Calculated properties

formula, space group, system, theory, result, measured
ThBiAcO₆, No. 44, -, DFT (r2SCAN), density 9.56 g cm⁻³; formation energy with respect to competing phases 201 meV/atom; energy of cohesion 5.84 eV atom⁻¹, -
ZnSeF₆, No. 2, -, r2SCAN+rVV10, density 3.68 g cm⁻³; formation energy with respect to competing phases 47 meV/atom; energy of cohesion 3.29 eV atom⁻¹, -
WZrTe₄, No. 149, -, r2SCAN+rVV10, density 7.52 g cm⁻³; formation energy with respect to competing phases 24 meV/atom; energy of cohesion 4.63 eV atom⁻¹; DOS at EF 0.09 per eV per atom, -
Sr₃Sb₂, No. 62, no spin, DFT (r2SCAN), density 4.42 g cm⁻³; energy of cohesion 3.35 eV atom⁻¹, -
TiNiBaO₄, No. 42, -, r2SCAN+U, density 5.99 g cm⁻³; formation energy with respect to competing phases 33 meV/atom, -
CoMgSb₂, No. 143, -, r2SCAN+rVV10, density 6.06 g cm⁻³; formation energy with respect to competing phases 113 meV/atom; energy of cohesion 3.26 eV atom⁻¹; DOS at EF 0.36 per eV per atom, -
Sr2SnC3, Pmmm, -, r2SCAN+rVV10, density 4.43 g cm⁻³; formation energy with respect to competing phases 283 meV/atom; energy of cohesion 5.18 eV atom⁻¹; DOS at EF 0.23 per eV per atom, -
Ru₃Co, No. 187, -, DFT (r2SCAN), density 11.62 g cm⁻³; formation energy with respect to competing phases 108 meV/atom; energy of cohesion 5.80 eV atom⁻¹; DOS at EF 0.81 per eV per atom, -
Hf₃LuLiSi₄O₁₆, No. 1, -, PBE0, density 6.71 g cm⁻³, -
AlF3, Pm-3m, -, r2SCAN+rVV10, density 3.02 g cm⁻³; energy of cohesion 5.49 eV atom⁻¹, "AlF3 (R-3c): density 3.07 g/cm³ (288 to 298 K), cohesive energy 2067.5 kJ/mol, or 5.3571 eV per atom (298 K, enthalpy of atomisation at 298.15 K)"
Mo3CrC3, Pmm2, -, DFT (r2SCAN), density 8.34 g cm⁻³; formation energy with respect to competing phases 51 meV/atom; energy of cohesion 6.26 eV atom⁻¹; DOS at EF 0.24 per eV per atom, -
MnCo₃O₈, No. 65, -, DFT (r2SCAN), density 5.73 g cm⁻³; formation energy with respect to competing phases 14 meV/atom; energy of cohesion 4.63 eV atom⁻¹; DOS at EF 0.17 per eV per atom, -
CrN, No. 187, -, DFT (r2SCAN), density 6.46 g cm⁻³; energy of cohesion 4.67 eV atom⁻¹; DOS at EF 0.364 per eV per atom, "CrN (NaCl type, Fm-3m): cohesive energy 5.14 eV per atom; CrN (cubic, Fm-3m): density 6.14 g/cm³ (theoretical)"
ZnCr₂Ge, No. 123, -, DFT (r2SCAN), density 6.79 g cm⁻³; formation energy with respect to competing phases 60 meV/atom; energy of cohesion 3.07 eV atom⁻¹; DOS at EF 0.31 per eV per atom, -
Ba₂GeSiP₄, No. 11, -, DFT (r2SCAN), density 4.11 g cm⁻³; formation energy with respect to competing phases 228 meV/atom; energy of cohesion 3.88 eV atom⁻¹, -
Ga₆RuMn, No. 31, -, DFT (r2SCAN), density 7.00 g cm⁻³; energy of cohesion 3.54 eV atom⁻¹, -
Pb₂Ra₅Te₄, No. 166, -, DFT (r2SCAN), density 6.77 g cm⁻³; formation energy with respect to competing phases 31 meV/atom; energy of cohesion 3.58 eV atom⁻¹; DOS at EF 0.04 per eV per atom, -
Mg4Nb2O9, P-3c1, -, DFT (r2SCAN), density 4.39 g cm⁻³; energy of cohesion 6.02 eV atom⁻¹, -
MnVH₄, No. 166, -, DFT (r2SCAN), density 4.48 g cm⁻³; energy of cohesion 3.04 eV atom⁻¹; DOS at EF 0.285 per eV per atom, -
HfAg₂GeO₅, No. 19, -, DFT (r2SCAN), density 7.62 g cm⁻³; formation energy with respect to competing phases 39 meV/atom; energy of cohesion 5.25 eV atom⁻¹, -
IrTiF₅, No. 65, -, r2SCAN+U, density 4.60 g cm⁻³; formation energy with respect to competing phases 103 meV/atom; DOS at EF 0.13 per eV per atom, -
Al7C, R-3, no spin, DFT (r2SCAN), density 2.85 g cm⁻³; energy of cohesion 3.94 eV atom⁻¹; DOS at EF 0.308 per eV per atom, -
CrZrMg₂, No. 129, -, DFT (r2SCAN), density 3.94 g cm⁻³; formation energy with respect to competing phases 17 meV/atom; energy of cohesion 3.14 eV atom⁻¹; DOS at EF 0.33 per eV per atom, -
RhTi4N3, P63/mmc, -, DFT (r2SCAN), density 6.41 g cm⁻³; formation energy with respect to competing phases 49 meV/atom; energy of cohesion 6.44 eV atom⁻¹; DOS at EF 0.63 per eV per atom, -